intermetallic V₄Zn₅(100) slab (I4/mmm) by r²SCAN => surface energy σ 1.8 J/m^2
intermetallic Mg₆Ni(100) slab (P-1), spin-unpolarized by r²SCAN => electron work function 3.6 eV